Simulation summary

Task: estimate the r²SCAN result for Fe₂Pt₉Ga [P4/mmm].
Answer: density of states at the Fermi energy 0.69 per eV per atom

Q: What does r²SCAN give for Ba₂Zn₂In [Immm]?
A: The density of states at the Fermi energy is 0.72 per eV per atom.

Q: What does r²SCAN give for PdSn2 [I41/acd]?
A: The density of states at the Fermi energy is 0.34 per eV per atom.

Task: estimate the r²SCAN result for HfCo₂Pd [P4/mmm].
Answer: density of states at the Fermi energy 0.51 per eV per atom

Task: estimate the r²SCAN result for Nb₃Rh₂Pt₃ [Pmmm].
Answer: density of states at the Fermi energy 0.64 per eV per atom

Q: What does r²SCAN give for HfNbV [Imma]?
A: The density of states at the Fermi energy is 1.23 per eV per atom.

Q: What does r²SCAN give for LaCoRuGa2 [I-4m2]?
A: The density of states at the Fermi energy is 0.32 per eV per atom.

Q: What does r²SCAN give for La₃Rh₃Ga₂ [Cmcm]?
A: The density of states at the Fermi energy is 0.48 per eV per atom.